Compound  System  Theory  Magnetic moment enclosed by the atom-centred spheres of the SiBr at a simulation time of 72.39 fs [μ_B]  Magnetic moment enclosed by the atom-centred spheres of the SiBr at a simulation time of 84.35 fs [μ_B]  Magnetic moment enclosed by the atom-centred spheres of the SiBr at a simulation time of 96.89 fs [μ_B]  Magnetic moment enclosed by the atom-centred spheres of the SiBr at a simulation time of 109.94 fs [μ_B]  Magnetic moment enclosed by the atom-centred spheres of the SiBr at a simulation time of 123.14 fs [μ_B]
initially bare Si(100), with buckled dimers (p(2×2)), then modified (added HBr: 3.4 per nm²)  recoil ejection of SiBr from the surface, kick along the outward normal to the group SiBr as a whole, which has 3 Si-Si bonds to the surface and whose Si lies 2.07 Å below the highest atom, 1.18 nm² cell at 0 K, one trajectory after a recoil of 19.03 eV  r2SCAN molecular dynamics  0.00  0.00  0.06  0.08  0.09